Computed values

* EuHg₄Sn₄Sr in P4mm: SevenNet-l3i5 (machine-learned potential) formation energy per atom -0.31 eV/atom
* GeMnPt in P6₃/mmc: LDA (remark: doubtful) magnetocrystalline anisotropy energy (positive for an easy axis) 0.619 meV/atom, uniaxial magnetocrystalline anisotropy constant Ku (positive for easy axis) 7.139 MJ/m³
* OPbTi₃ in Pm3̄m: r2SCAN (remark: doubtful) formation energy per atom -1.14 eV/atom
* TaMoW6 in Cmmm: PET-OMat-S (machine-learned potential) lowest optical phonon frequency at Γ (imaginary shown as negative) 129.7 1/cm
* strontium magnesium molybdenum oxide in P1̄: WC (remark: doubtful: it includes the strain energy of another functional's geometry) formation energy per atom -2.83 eV/atom
* GaAl7P2As6 in Pm, -2% biaxial strain in the (100) plane: M06-2X calculated energy gap 4.03 eV
* CoGeV in Pnma, (001)-plane biaxial strain: -2.4%: optB88-vdW calculated energy gap 0.00 eV
* CInNbZr in P3̄m1: MACE-MPA-0 (machine-learned potential) Hill shear modulus 77.90 GPa, polycrystalline Young's modulus (Hill) 198.3 GPa, C11 254.7 GPa, C12 99.27 GPa, C13 90.05 GPa, C33 242.7 GPa